DFT results

Na3NbS2Se2 (Fmm2), neutral Se-on-Nb antisite, 32-atom cell, from the pure elements by LDA (remark: doubtful: it includes the strain energy of another functional's geometry) → E_f 4.4 eV
ZnHg3Ge2Te8 (C2) by HSE06 (remark: doubtful: it includes the strain energy of another functional's geometry) → alloy formation enthalpy from the I-4 parent compounds Hg2GeTe4 and Zn2GeTe4 8.185 meV atom⁻¹
NaTlS3 (Cm), As substituting for S (next to 2 S), sublattice concentration 1/18 by r²SCAN → a-axis lattice constant 8.674 Å, lattice parameter b 7.102 Å, c-axis length 4.559 Å, average distance from the dopant site to its 2 nearest neighbors 2.219 Å, change in cell volume per atom 1.204 %
Cr3Si-type Nb3Sb, neutral vacant Sb site, Nb-rich limit, 32-atom supercell by PET-OMat-S (machine-learned potential) → E_f 3.4 eV
La3AuZn2, thin film exposing the (110) face, roughly 8 angstroms thick by PBEsol → density of electronic states g(E) within roughly 0.2 eV on either side of the Fermi level 1.110 states/eV per atom
YFePd6 (P4/mmm), La substituting for Y, sublattice concentration 1/4 by r²SCAN → density of electronic states g(E) within roughly 0.4 eV on either side of the Fermi level 0.618 states/eV per atom, spin polarisation of the electronic states near the Fermi level -19.52 %, cell spin magnetic moment 17.77 Bohr magnetons, maximum local spin moment 3.658 Bohr magnetons
In3Ga3Se8 (R-3m) by r²SCAN+D3(BJ)-ATM+SOC → density of electronic states g(E) within roughly 0.4 eV on either side of the Fermi level 0.266 states/eV per atom
Hf3Rh2In3 (P-62m), Pt substituting for Rh, sublattice concentration 1/6 by AM05 (remark: doubtful: it includes the strain energy of another functional's geometry) → substitution energy E_sub -0.4 eV